Simulation summary

Sm2Fe12P7 (P-6) by r2SCAN meta-GGA → Sm 5d electron count per atom (filled states) 2.6, centroid of the occupied Sm 5d PDOS (EF = 0) -3.43 eV, Fe 3d electron count per atom (filled states) 6.8, centroid of the occupied Fe 3d PDOS (EF = 0) -2.75 eV, P 3p electron count per atom (filled states) 3.8, centroid of the occupied P 3p PDOS (EF = 0) -5.19 eV
Nb2EuBa3O9 (P-3m1) by r2SCAN meta-GGA → Nb 4d electron count per atom (filled states) 2.6, centroid of the occupied Nb 4d PDOS (EF = 0) -6.40 eV, O 2p electron count per atom (filled states) 5.0, centroid of the occupied O 2p PDOS (EF = 0) -5.03 eV
ThCe2Sr3N6 (C2/m) by r2SCAN meta-GGA → Th 5f electron count per atom (filled states) 0.7, normalized first moment of the occupied Th 5f projected density of states about the VBM -0.99 eV, N 2p electron count per atom (filled states) 4.2, normalized first moment of the occupied N 2p projected density of states about the VBM -1.21 eV
Rh2SeSBr2 (Cm) by r2SCAN+rVV10 → Rh 4d electron count per atom (filled states) 7.9, normalized first moment of the occupied Rh 4d projected density of states about the VBM -2.48 eV, Se 4p electron count per atom (filled states) 4.1, normalized first moment of the occupied Se 4p projected density of states about the VBM -3.54 eV, S 3p electron count per atom (filled states) 4.2, normalized first moment of the occupied S 3p projected density of states about the VBM -3.73 eV
ZnTi2 (Cmcm) by r2SCAN meta-GGA → Ti 3d electron count per atom (filled states) 3.1, centroid of the occupied Ti 3d PDOS (EF = 0) -1.35 eV, Zn 3d electron count per atom (filled states) 9.9, centroid of the occupied Zn 3d PDOS (EF = 0) -7.33 eV
SnZn5Y2 (Cmcm) by r2SCAN meta-GGA → Sn 5p electron count per atom (filled states) 3.6, centroid of the occupied Sn 5p PDOS (EF = 0) -2.52 eV
AgNi2Si4 (R-3m) by r2SCAN meta-GGA → Ni 3d electron count per atom (filled states) 8.9, centroid of the occupied Ni 3d PDOS (EF = 0) -3.48 eV, Ag 4d electron count per atom (filled states) 9.7, centroid of the occupied Ag 4d PDOS (EF = 0) -5.33 eV, Si 3p electron count per atom (filled states) 2.9, centroid of the occupied Si 3p PDOS (EF = 0) -4.59 eV
GaZn2Ru (P2_1/m) by r2SCAN meta-GGA → Ru 4d electron count per atom (filled states) 7.8, centroid of the occupied Ru 4d PDOS (EF = 0) -2.27 eV, Zn 3d electron count per atom (filled states) 10, centroid of the occupied Zn 3d PDOS (EF = 0) -7.77 eV, Ga 4s electron count per atom (filled states) 1.2, centroid of the occupied Ga 4s PDOS (EF = 0) -7.40 eV
SnIn3Ag3S8 (R-3m) by r2SCAN meta-GGA → Ag 4d electron count per atom (filled states) 9.8, normalized first moment of the occupied Ag 4d projected density of states about the VBM -3.09 eV, In 5s electron count per atom (filled states) 0.9, normalized first moment of the occupied In 5s projected density of states about the VBM -6.15 eV, In 5p electron count per atom (filled states) 1.5, Sn 5s electron count per atom (filled states) 1.2
C9H7FO4 (P-1) by r2SCAN+rVV10 → C 2p electron count per atom (filled states) 2.5, normalized first moment of the occupied C 2p projected density of states about the VBM -4.58 eV, H 1s electron count per atom (filled states) 0.6, normalized first moment of the occupied H 1s projected density of states about the VBM -5.17 eV, O 2p electron count per atom (filled states) 4.5, normalized first moment of the occupied O 2p projected density of states about the VBM -3.47 eV
Co2FeMnP2 (Pmc2_1) by r2SCAN meta-GGA → Mn 3d electron count per atom (filled states) 5.7, centroid of the occupied Mn 3d PDOS (EF = 0) -2.86 eV, Fe 3d electron count per atom (filled states) 7.1, centroid of the occupied Fe 3d PDOS (EF = 0) -2.06 eV, Co 3d electron count per atom (filled states) 7.9, centroid of the occupied Co 3d PDOS (EF = 0) -2.30 eV
In3AgPt2Y3 (P-62m) by r2SCAN meta-GGA → Y 4d electron count per atom (filled states) 2.0, centroid of the occupied Y 4d PDOS (EF = 0) -2.47 eV, Pt 5d electron count per atom (filled states) 9.0, centroid of the occupied Pt 5d PDOS (EF = 0) -3.32 eV, Ag 4d electron count per atom (filled states) 9.7, centroid of the occupied Ag 4d PDOS (EF = 0) -5.56 eV
Hf2Pd9Sb (P4/mmm) by r2SCAN meta-GGA → Hf 5d electron count per atom (filled states) 2.7, centroid of the occupied Hf 5d PDOS (EF = 0) -3.61 eV, Pd 4d electron count per atom (filled states) 9.3, centroid of the occupied Pd 4d PDOS (EF = 0) -3.46 eV, Sb 5s electron count per atom (filled states) 1.6, centroid of the occupied Sb 5s PDOS (EF = 0) -10.06 eV
TlAuPuTe3 (Cmcm) by r2SCAN+rVV10 → Tl 6s electron count per atom (filled states) 1.9, normalized first moment of the occupied Tl 6s projected density of states about the VBM -4.88 eV, Tl 6p electron count per atom (filled states) 1.1, Au 5d electron count per atom (filled states) 9.7, normalized first moment of the occupied Au 5d projected density of states about the VBM -4.19 eV, Pu 6d electron count per atom (filled states) 2.5
BaAu2Sn4 (P42/mnm) by r2SCAN meta-GGA → Ba 5p electron count per atom (filled states) 6.0, centroid of the occupied Ba 5p PDOS (EF = 0) -13.98 eV, Au 5d electron count per atom (filled states) 9.7, centroid of the occupied Au 5d PDOS (EF = 0) -4.91 eV, Sn 5s electron count per atom (filled states) 1.7, centroid of the occupied Sn 5s PDOS (EF = 0) -6.86 eV
GaPd7Ge2 (I4/mmm) by r2SCAN meta-GGA → Pd 4d electron count per atom (filled states) 9.3, centroid of the occupied Pd 4d PDOS (EF = 0) -3.28 eV, Ga 4s electron count per atom (filled states) 1.2, centroid of the occupied Ga 4s PDOS (EF = 0) -6.73 eV, Ga 4p electron count per atom (filled states) 2.0, centroid of the occupied Ga 4p PDOS (EF = 0) -3.85 eV
Ni11Sc3Si4 (P6_3/mmc) by r2SCAN meta-GGA → Sc 3d electron count per atom (filled states) 2.0, centroid of the occupied Sc 3d PDOS (EF = 0) -2.48 eV, Ni 3d electron count per atom (filled states) 8.9, centroid of the occupied Ni 3d PDOS (EF = 0) -2.14 eV, Si 3p electron count per atom (filled states) 3.2, centroid of the occupied Si 3p PDOS (EF = 0) -4.20 eV
PmNd4Ce3N8 (R-3m) by r2SCAN meta-GGA → Ce 5d electron count per atom (filled states) 1.6, centroid of the occupied Ce 5d PDOS (EF = 0) -2.86 eV, Ce 4f electron count per atom (filled states) 1.0, centroid of the occupied Ce 4f PDOS (EF = 0) -1.09 eV, Nd 5d electron count per atom (filled states) 1.5, centroid of the occupied Nd 5d PDOS (EF = 0) -2.68 eV
CrLi4SbPo2O12 (P1) by r2SCAN meta-GGA → Cr 3d electron count per atom (filled states) 3.9, normalized first moment of the occupied Cr 3d projected density of states about the VBM -4.64 eV, Sb 5s electron count per atom (filled states) 0.7, normalized first moment of the occupied Sb 5s projected density of states about the VBM -8.16 eV, Sb 5p electron count per atom (filled states) 1.1, normalized first moment of the occupied Sb 5p projected density of states about the VBM -4.94 eV
CdPdPr (P-62m) by r2SCAN meta-GGA → Pr 5d electron count per atom (filled states) 2.4, centroid of the occupied Pr 5d PDOS (EF = 0) -2.07 eV, Pd 4d electron count per atom (filled states) 9.4, centroid of the occupied Pd 4d PDOS (EF = 0) -3.16 eV, Cd 4d electron count per atom (filled states) 9.9, centroid of the occupied Cd 4d PDOS (EF = 0) -9.01 eV
AuAgLaGe2 (I-4m2) by r2SCAN meta-GGA → La 5d electron count per atom (filled states) 2.1, centroid of the occupied La 5d PDOS (EF = 0) -2.63 eV, La 4f electron count per atom (filled states) 0.2, centroid of the occupied La 4f PDOS (EF = 0) -1.83 eV, Ag 4d electron count per atom (filled states) 9.7, centroid of the occupied Ag 4d PDOS (EF = 0) -5.33 eV
C4H5GdN2O7S (P2_1/c) by r2SCAN+rVV10 → Gd 5d electron count per atom (filled states) 1.2, normalized first moment of the occupied Gd 5d projected density of states about the VBM -4.37 eV, Gd 4f electron count per atom (filled states) 7.1, normalized first moment of the occupied Gd 4f projected density of states about the VBM -3.06 eV, C 2p electron count per atom (filled states) 2.4, normalized first moment of the occupied C 2p projected density of states about the VBM -5.47 eV
Y2PdSn4 (Amm2) by r2SCAN meta-GGA → Y 4d electron count per atom (filled states) 2.1, centroid of the occupied Y 4d PDOS (EF = 0) -2.21 eV, Pd 4d electron count per atom (filled states) 9.3, centroid of the occupied Pd 4d PDOS (EF = 0) -3.68 eV, Sn 5s electron count per atom (filled states) 1.4, centroid of the occupied Sn 5s PDOS (EF = 0) -7.61 eV
Y3TaPd12 (P4/mmm) by r2SCAN meta-GGA → Y 4d electron count per atom (filled states) 2.0, centroid of the occupied Y 4d PDOS (EF = 0) -2.88 eV, Ta 5d electron count per atom (filled states) 3.6, centroid of the occupied Ta 5d PDOS (EF = 0) -3.55 eV, Pd 4d electron count per atom (filled states) 9.3, centroid of the occupied Pd 4d PDOS (EF = 0) -2.97 eV
VGaCsF6 (P312) by r2SCAN+U → Cs 5p electron count per atom (filled states) 6.0, normalized first moment of the occupied Cs 5p projected density of states about the VBM -8.58 eV, Ga 4s electron count per atom (filled states) 0.4, normalized first moment of the occupied Ga 4s projected density of states about the VBM -9.32 eV, Ga 4p electron count per atom (filled states) 0.5, normalized first moment of the occupied Ga 4p projected density of states about the VBM -7.46 eV
Al3MnHf2 (P6_3/mmc) by r2SCAN meta-GGA → Hf 5d electron count per atom (filled states) 3.1, centroid of the occupied Hf 5d PDOS (EF = 0) -1.78 eV, Mn 3d electron count per atom (filled states) 5.7, centroid of the occupied Mn 3d PDOS (EF = 0) -2.59 eV, Al 3p electron count per atom (filled states) 2.4, centroid of the occupied Al 3p PDOS (EF = 0) -3.38 eV
C9H11N3S2 (P-1) by r2SCAN+rVV10 → C 2p electron count per atom (filled states) 2.8, normalized first moment of the occupied C 2p projected density of states about the VBM -5.08 eV, H 1s electron count per atom (filled states) 0.6, normalized first moment of the occupied H 1s projected density of states about the VBM -5.65 eV, N 2p electron count per atom (filled states) 3.4, normalized first moment of the occupied N 2p projected density of states about the VBM -4.66 eV
In4Sc5La (P4/mmm) by r2SCAN meta-GGA → La 5d electron count per atom (filled states) 2.7, centroid of the occupied La 5d PDOS (EF = 0) -1.16 eV, La 4f electron count per atom (filled states) 0.1, centroid of the occupied La 4f PDOS (EF = 0) -0.64 eV, Sc 3d electron count per atom (filled states) 1.8, centroid of the occupied Sc 3d PDOS (EF = 0) -1.35 eV
GaPO4 (C222_1) by r2SCAN meta-GGA → Ga 4s electron count per atom (filled states) 0.5, normalized first moment of the occupied Ga 4s projected density of states about the VBM -7.12 eV, Ga 4p electron count per atom (filled states) 0.8, normalized first moment of the occupied Ga 4p projected density of states about the VBM -4.36 eV, P 3p electron count per atom (filled states) 1.0, normalized first moment of the occupied P 3p projected density of states about the VBM -4.77 eV
K7O2Br3 (I4/mmm) by r2SCAN+rVV10 → K 3p electron count per atom (filled states) 6.0, normalized first moment of the occupied K 3p projected density of states about the VBM -14.11 eV, O 2p electron count per atom (filled states) 5.4, normalized first moment of the occupied O 2p projected density of states about the VBM -0.52 eV, Br 4p electron count per atom (filled states) 5.7, normalized first moment of the occupied Br 4p projected density of states about the VBM -4.06 eV
Ru3Mo (Pmm2) by r2SCAN meta-GGA → Mo 4d electron count per atom (filled states) 5.1, centroid of the occupied Mo 4d PDOS (EF = 0) -2.79 eV, Ru 4d electron count per atom (filled states) 7.2, centroid of the occupied Ru 4d PDOS (EF = 0) -2.92 eV
Ga2InRh3 (P4/mmm) by r2SCAN meta-GGA → Rh 4d electron count per atom (filled states) 8.4, centroid of the occupied Rh 4d PDOS (EF = 0) -2.75 eV, In 5s electron count per atom (filled states) 0.9, centroid of the occupied In 5s PDOS (EF = 0) -7.09 eV, In 5p electron count per atom (filled states) 2.0, centroid of the occupied In 5p PDOS (EF = 0) -4.28 eV